PBE+D3(BJ) gives a sheet of ZrTi2SnTe8 in P2/m (3 layers) a cleavage energy of 0.56 J m⁻².

PBE+D3(BJ) gives a neutral Pt interstitial in 1T-PtSe2 in P-3m1 (under -2% of biaxial strain in the (0001) plane, 27-atom cell) a maximum host-atom displacement of 0.261 Å.

GGA-PBE gives Tl3AsSeS2 in Cm a formation energy per atom of -0.30 eV/atom.

r²SCAN predicts that niobium on the molybdenum site in Ti3MoSi4 in Pmmm ((010) biaxial strain ε∥ = -1.5% (ordered-cell indexing), 1 of 4 sublattice sites) has a DOS near EF (about ±0.4 eV) of 0.538 states/eV per atom.